Simulation summary

Formula, Case, Functional, Remark, log10(k_des/s⁻¹) at 200 °C, log10(k_des/s⁻¹) at 300 °C, log10(k_des/s⁻¹) at 400 °C
O2 adsorbed on Ir(211), -, detailed balance with unit sticking on optB88-vdW//rev-vdW-DF2, the same calculation in rev-vdW-DF2 missed its lab check on binding energies, -10.4, -5.7, -2.5
"HCl adsorbate on Mo3Si(110), Si-terminated", -, detailed balance with unit sticking on r2SCAN+rVV10//rev-vdW-DF2, the same calculation in rev-vdW-DF2 missed its lab check on binding energies, 11.2, 11.7, 12.0
CH3F adsorbed on Si-terminated CoSi2(111), -, detailed balance with unit sticking on r2SCAN+rVV10//rev-vdW-DF2, the same calculation in rev-vdW-DF2 missed its lab check on binding energies, 12.2, 12.4, 12.5
iPr-dad adsorbed on Si-terminated NiSi2(111), "iPr-dad: 1,4-diisopropyl-1,4-diazabutadiene", detailed balance with unit sticking on r2SCAN+rVV10//rev-vdW-DF2, the same calculation in rev-vdW-DF2 missed its lab check on binding energies, -11.7, -6.3, -2.6
HMe-amd adsorbed on Rh(111), "HMe-amd: N,N'-dimethylacetamidine", detailed balance with unit sticking on r2SCAN+rVV10//rev-vdW-DF2, the same calculation in rev-vdW-DF2 missed its lab check on binding energies; the slab's lower magnetic state isn't used, -4.9, -0.6, 2.4
Ti(N(CH3)2)4 adsorbed on Si/Ti-terminated C54-TiSi2(131) (axes a < b < c), -, detailed balance with unit sticking on r2SCAN+rVV10//rev-vdW-DF2, "the same calculation in rev-vdW-DF2 missed its lab check on binding energies; some starts fell apart, so it may be short-lived", -7.5, -2.0, 1.9
NH3 adsorbed on CoSi(100) exposing both Co and Si atoms, -, detailed balance with unit sticking on optB88-vdW//rev-vdW-DF2, the same calculation in rev-vdW-DF2 missed its lab check on binding energies, 4.0, 6.0, 7.4
SiClF3 on Si-terminated tetragonal WSi2(112), -, detailed balance with unit sticking on r2SCAN+rVV10//rev-vdW-DF2, the same calculation in rev-vdW-DF2 missed its lab check on binding energies, 12.9, 13.3, 13.5
CH2NCCH adsorbed on NiSi(111) exposing both Ni and Si atoms, -, detailed balance with unit sticking on RPBE//rev-vdW-DF2, the same calculation in rev-vdW-DF2 missed its lab check on binding energies, -6.8, -2.1, 1.1
adsorbed AlH2I on Al-terminated θ-CuAl2(001), -, detailed balance with unit sticking on optB88-vdW//rev-vdW-DF2, the same calculation in rev-vdW-DF2 missed its lab check on binding energies, -2.0, 1.3, 3.6
cyclo[C(C(CH3)2)CHCHC(CH2)CHCH] adsorbed on Ru(0001), -, detailed balance with unit sticking on rev-vdW-DF2, this method missed its lab check on binding energies, -27.6, -19.2, -13.4
"AlH(CH3)F adsorbate on Al3Ta(110), Al-terminated", -, detailed balance with unit sticking on rev-vdW-DF2, this method missed its lab check on binding energies, -2.7, 0.8, 3.3
CH3CCH adsorbed on Ni-terminated δ-Ni2Si(100) (axes b < a < c), -, detailed balance with unit sticking on r2SCAN+rVV10//rev-vdW-DF2, the same calculation in rev-vdW-DF2 missed its lab check on binding energies, -6.0, -2.0, 0.8
MoOBr4 adsorbed on Mo(321), -, detailed balance with unit sticking on optB88-vdW//rev-vdW-DF2, "the same calculation in rev-vdW-DF2 missed its lab check on binding energies; some starts fell apart, so it may be short-lived", -51.1, -39.2, -30.8
NH3 adsorbed on Al/Co-terminated CoAl(110), -, detailed balance with unit sticking on rev-vdW-DF2, this method missed its lab check on binding energies, 6.5, 8.0, 9.1
Ti(C6H6)2 on Si-terminated TiSi(210) (b < c < a setting), -, detailed balance with unit sticking on r2SCAN+rVV10//rev-vdW-DF2, the same calculation in rev-vdW-DF2 missed its lab check on binding energies, 5.7, 7.5, 8.8